Computed values

crystal; space group; system; method; remark; work function Φ [eV]
SnTaTi; -; slab model of the (001) surface, ~7 Å thick, outermost Sn replaced by Pb; HSE06; -; 4.02
RhLaPF(100); P4/nmm; 9.7 Å thick layer; r²SCAN; -; 3.63
HfPd2In; -; (110) film, about 10 Å thick, with Al for the outermost In; HSE06; -; 4.27
Ag₈Au₃; -; slab model of the (100) surface, ~9 Å thick ({510} of the parent cubic lattice), outermost Ag replaced by Zn; LDA; -; 4.31
La2Pd4InAl; P-3m1; (10-10) surface, 7.8 Å film; WC; -; 3.11
GaPd₂RhSc₄(101̄0); R3̄m; 5.3 Å thick layer; r2SCAN+SOC; -; 3.39
TcCs₂Br₆(110); Fm3̄m; 11.1 Å thick layer; r2SCAN+SOC; -; 5.54
Fe₂TiZr(110); P4/mmm; 6.4 Å thick layer; GGA-PBEsol; -; 4.24
Ti₂Te(001); C2/m; 9.4 Å thick layer; v2-sregTM; -; 3.76
NiCo₃Rh₂(112̄0); P3m1; 7.7 Å thick layer; rev-vdW-DF2; -; 4.76
CoZrBC(100); P4/nmm; 10.1 Å thick layer; r²SCAN; -; 4.37
PdTaTiHf(110); P4mm; 11.4 Å thick layer; r²SCAN; -; 4.13
PtTa(010); Cmcm; 10.4 Å thick layer; GGA-PBEsol; -; 4.06
PtPdGe(100); I4̄m2; 6.0 Å thick layer; GGA-PBEsol; doubtful: the k-mesh, or the interpolation on it, may be too coarse; 4.76
Zn₂Ni₂NbTi(101̄0); P3̄m1; 14.7 Å thick layer; HSE12; -; 4.72
Zr6Al2P; P-62m; (10-10) surface, 6.5 Å film; MS-B86bl; -; 3.58